Calculations on InNaO8W2 (space group P2) with PET-OMAD-S+D3(BJ) (machine-learned potential) yield a G_VRH of 44.95 GPa, a Young's modulus E in the Hill approximation of 119.8 GPa, a VRH Poisson's ratio of 0.333, a polycrystalline longitudinal sound velocity of 4.948 km/s, a polycrystalline transverse sound velocity of 2.475 km/s and a Debye temperature derived from elastic moduli of 361.6 K.
With DFT (PBEsol), we obtain for Mn3SSe2 (space group C2/m) (biaxial ε_∥ = +1.5%, (010) plane) a longest S–X distance (X = first-shell neighbor) of 2.644 Å and a strain perpendicular to the (010) plane of -1.092 %.